An added Al atom (bonded to 1 O at 1.87 Å, 1 C at 2.07 Å and 1 Al at 2.83 Å; in the electrode's outer plane) at Al on Ti's site (in the electrode's outer plane) in a stack of HfO<sub>2</sub> (amorphous) contacted on both sides by Ti<sub>3</sub>AlC(001) was studied in LAK ΔSCF on r2SCAN geometries (remark: atoms' shifts narrowly missed their lab check; one small model of the interface; the stack's own moments are left out), where its Al 2p XPS peak position in binding energy (E<sub>F</sub> = 0, calibrated to one measured peak) equals 73.73 eV. An Al atom (bonded to 5 O at 1.73 to 2.16 Å; 3.9 Å into the amorphous Al2O3 from the electrode's outer plane) in a stack of amorphous Al<sub>2</sub>O<sub>3</sub> sandwiched between TiN(001) electrodes with 5.2 additional O atoms/nm² was studied in PBEsol ΔSCF on r2SCAN geometries (remark: atoms' shifts narrowly missed their lab check; one small model of the interface; the stack has a lower, rebuilt form; the oxide's binding energies are probably too high), where its Al 2p XPS peak position in binding energy (E<sub>F</sub> = 0, calibrated to one measured peak) equals 74.62 eV.